Simulation summary

compound & space group & system & method & remark & result \\
\hline
the reaction Al(C2H5)3(g) + Co(CO)3(NO)(g) → CoAl(s) + 3 C2H4(g) + 3 CO(g) + 3/2 H2(g) + NO(g) & - & - & rev-vdW-DF2 & this method missed its lab check, putting depositions too far uphill & electronic reaction energy 5.31 eV; reaction free energy with each gas at 1 bar (200 °C) 0.62 eV; reaction free energy with each gas at 1 bar (300 °C) -0.22 eV; reaction free energy with each gas at 1 bar (400 °C) -1.06 eV \\
β-Si3N4 & P63/m & complex of Mg at the Si position and a H interstitial defect (Mg_{Si}–H_{i}), charge 0, spin 1/2, about Cs symmetry, nucleus: Si with 4 N at 1.71 to 1.73 Å, 1.73 Å from the atom with the most spin & PBEsol on HSE06 geometries & the isotropic part lacks core polarization & isotropic ²⁹Si hyperfine coupling a 17.2 MHz; axial ²⁹Si hyperfine coupling b (A∥ = a + 2b) 0.45 MHz \\
gas-phase reaction ReBr5 → ReBr4 + Br & - & - & CCSD(T)//PBE0-D3(BJ) & a ground state's spin is unsure & bond dissociation enthalpy at 298 K 195.3 kJ/mol \\
Cu2O(100) with 5.6 bridging OH per nm² (a model of copper's native oxide) & - & reaction O-H* + HfCp(NMe2)3 → O-Hf(C5H5)(NMe2)2* + HNMe2 (HfCp(NMe2)3 = (cyclopentadienyl)tris(dimethylamido)hafnium), 1.43 nm² cell, gas at 10 Pa & transition-state theory on rev-vdW-DF2//r²SCAN+rVV10 & this method missed its lab check on sticking probabilities & log10 of the net rate per site in s⁻¹, ignoring competing reactions (150 °C) 3.9; log10 of the net rate per site in s⁻¹, ignoring competing reactions (250 °C) 2.6; log10 of the net rate per site in s⁻¹, ignoring competing reactions (350 °C) 1.6; log10 of the net rate per site in s⁻¹, ignoring competing reactions (450 °C) 0.8 \\